First-principles data

Neutral boron in an interstitial position in epsilon-ZrH<sub>2</sub> (I4/mmm, No. 139) (24-atom supercell, H-rich conditions) was studied in LDA (remark: doubtful: it includes the strain energy of another functional's geometry), where its formation energy equals 1.33 eV.

Neutral oxygen in an interstitial position in wurtzite MgTe (P6<sub>3</sub>mc, No. 186) (36-atom supercell, Te-rich conditions) was studied in SevenNet-0 (machine-learned potential), where its formation energy equals -1.03 eV.

A neutral aluminum antisite on the indium site in rhombohedral ordered In<sub>0.5</sub>Al<sub>0.5</sub>As<sub>0.5</sub>Sb<sub>0.5</sub> (R3m, No. 160) (28-atom supercell, referenced to the pure elements) was studied in RPBE (remark: doubtful: it includes the strain energy of another functional's geometry), where its formation energy equals -0.49 eV.

A neutral aluminum antisite on the antimony site in trigonal GaAl<sub>2</sub>As<sub>2</sub>Sb (P3m1, No. 156) (24-atom supercell, referenced to the pure elements) was studied in r²SCAN+D3(BJ) (remark: doubtful: it includes the strain energy of another functional's geometry), where its formation energy equals 2.32 eV.

Within PBE, a neutral hafnium-site vacancy (site 1 of 2) in tetragonal ordered HfGe<sub>0.5</sub>Si<sub>0.5</sub>O<sub>4</sub> (I-4m2, No. 119) (36-atom supercell, referenced to the pure elements) (remark: doubtful: it includes the strain energy of another functional's geometry) is found to have a formation energy of 18.56 eV.

Within MACE-MPA-0 (machine-learned potential), a neutral selenium-site vacancy in a sheet of GeSb<sub>2</sub>SeTe<sub>3</sub> (28-atom supercell, referenced to the pure elements) is found to have a formation energy of 1.16 eV.

Within PET-OMat-S (machine-learned potential), a neutral gallium antisite on the phosphorus site in trigonal Ga<sub>4</sub>N<sub>3</sub>P (P3m1, No. 156) (32-atom supercell, referenced to the pure elements) is found to have a formation energy of 1.08 eV.

Within PBE+D3, a neutral oxygen-site vacancy in rhombohedral KCu<sub>3</sub>O<sub>2</sub> (R-3m, No. 166) (24-atom supercell, referenced to the pure elements) (remark: doubtful: it includes the strain energy of another functional's geometry) is found to have a formation energy of 2.98 eV.

Within MACE-MPA-0 (machine-learned potential), neutral lithium in an interstitial position in calcite (CaCO<sub>3</sub>) (40-atom supercell, referenced to the pure elements) is found to have a formation energy of -0.18 eV.

Neutral hydrogen in an interstitial position in cubic TaV<sub>4</sub>Cr (F-43m, No. 216) (24-atom supercell, referenced to the pure elements) was studied in TPSS (remark: doubtful: it includes the strain energy of another functional's geometry), where its formation energy equals -0.43 eV.

Within PBE, a neutral C vacancy in Hf4C3N (Pm-3m) (32-atom cell, from the pure elements) is found to have a formation energy of 1.51 eV.

A neutral germanium-site vacancy in trigonal Si<sub>3</sub>GeSn<sub>2</sub> (P3m1, No. 156) (24-atom supercell, referenced to the pure elements) was studied in vdW-DF-cx (remark: doubtful: it includes the strain energy of another functional's geometry), where its formation energy equals 1.67 eV.

Within r2SCAN, a neutral Cu vacancy in Cu2InAlO4 (Pnnm) (32-atom cell, from the pure elements) (remark: doubtful: it includes the strain energy of another functional's geometry) is found to have a formation energy of 1.45 eV.

Within r2SCAN, a neutral Na vacancy in NaLiTa2O6 (R3) (40-atom cell, from the pure elements) is found to have a formation energy of 5.70 eV.

A neutral aluminum-site vacancy in monoclinic ordered Ga<sub>0.5</sub>Al<sub>0.5</sub>Sb (C2/m, No. 12) (32-atom supercell, referenced to the pure elements) was studied in PBE (remark: doubtful), where its formation energy equals 0.43 eV.

A neutral phosphorus antisite on the lutetium site in zircon-type LuPO<sub>4</sub> (I4<sub>1</sub>/amd, No. 141) (36-atom supercell, referenced to the pure elements) was studied in SevenNet-l3i5 (machine-learned potential), where its formation energy equals 9.45 eV.

Within PET-MAD-S 1.6 (machine-learned potential), a neutral Y vacancy in YCu (Pm-3m) (32-atom cell, Y-rich) is found to have a formation energy of 2.16 eV.

A neutral magnesium-site vacancy in cubic ordered Mg<sub>0.25</sub>Zn<sub>0.75</sub>O (Pm-3m, No. 221) (32-atom supercell, referenced to the pure elements) was studied in PBE (remark: doubtful: it includes the strain energy of another functional's geometry), where its formation energy equals 7.42 eV.

Within PBEsol, a neutral gallium antisite on the aluminum site in rhombohedral ordered EuGa<sub>0.5</sub>Al<sub>1.5</sub> (R-3m, No. 166) (24-atom supercell, referenced to the pure elements) is found to have a formation energy of -0.21 eV.

Within PET-OMat-S (machine-learned potential), a neutral carbon-site vacancy in monoclinic Ti<sub>5</sub>C<sub>2</sub>N<sub>3</sub> (C2/m, No. 12) (30-atom supercell, referenced to the pure elements) is found to have a formation energy of 1.01 eV.

Within LDA, a neutral tellurium-site vacancy (10-fold site) in orthorhombic BaTiTe<sub>2</sub>H<sub>2</sub> (Pmm2, No. 25) (+0.75% biaxial epitaxial strain on (100) (ordered-phase indexing), 24-atom simulation cell, elemental phases as reference) (remark: doubtful: it includes the strain energy of another functional's geometry) is found to have a formation energy of 2.11 eV.

Within SevenNet-l3i5 (machine-learned potential), a neutral H interstitial in A-type Y2O3 (P-3m1) (30-atom cell, O-rich) is found to have a formation energy of 1.44 eV.

Within PBEsol, a neutral nickel antisite on the tin site in cubic Ni<sub>2</sub>AuSn (Fm-3m, No. 225) (32-atom supercell, referenced to the pure elements) is found to have a formation energy of 1.47 eV.

A neutral indium antisite on the copper site (site 3 of 4) in monoclinic InCu<sub>7</sub>O<sub>4</sub> (C2/m, No. 12) (24-atom supercell, referenced to the pure elements) was studied in r²SCAN+SOC (remark: doubtful: it includes the strain energy of another functional's geometry), where its formation energy equals -0.14 eV.